First-principles data

With PBEsol on HSE06 geometries, we obtain for an interstitial H atom next to a La-for-Hf substitution in ferroelectric orthorhombic hafnium oxide (charge +1, spin 1/2, about C1 symmetry) (remark: a lower, rearranged state exists; the electron may be partly the host's own) an integrated spin density summed over all H sites of 0.00 electrons, an integrated spin density summed over all Hf sites of -0.01 electrons, an integrated spin density summed over all La sites of 0.04 electrons and an integrated spin density summed over all O sites of 0.98 electrons.